First-principles data

formula & space group & case & functional & remark & result \\
\hline
ordered Sn0.125Ge0.25Si0.625 & Pmm2, orthorhombic & gallium substituting for germanium (GaGe) (site 2 of 2), 1 out of 8 & HSE06 & doubtful: it includes the strain energy of another functional's geometry & substitution energy E_sub 0.69 eV \\
HfTi5Te18 & P1, triclinic & - & r2SCAN+D3(BJ) & - & mean atomic volume 27.4 Å³ per atom \\
Hf6C3N2O & P-1, triclinic & neutral carbon vacancy (VC) (site 2 of 2), 36-atom host supercell & HSE06 & - & density of states within about 0.4 eV of the Fermi energy 0.235 states/eV per atom \\
CoC4N2H4Cl2 & - & phosphorus substituting for carbon (PC) in a sheet, 1 out of 8 & HISS & doubtful: the run may have ended in a false, metastable or unconverged electronic or spin state & VBM depth below vacuum 6.30 eV \\
LaAu2ZnAl & I-4m2, tetragonal & (100) face, film thickness 4.2 Å & r²SCAN & - & density of states within about 0.2 eV of the Fermi energy 1.183 states/eV per atom \\
HfSn4SSe9 & - & aluminum substituting for tin (AlSn) (site 2 of 4) in a sheet, Al doping level: 12.5% & HISS & doubtful & total magnetic moment per cell 0.000 μ_B; largest single-site spin moment (m_max) 0.116 μ_B \\
ferroelectric lithium tantalate & R3c, rhombohedral & barium substituting for tantalum (BaTa), 1 out of 8 & MACE-MPA-0 (machine-learned potential) & - & substitution energy E_sub 9.55 eV \\
HfAlC2 & P4/mmm, tetragonal & (110) face, film thickness 6.8 Å & HISS & - & density of states within about 0.2 eV of the Fermi energy 0.448 states/eV per atom \\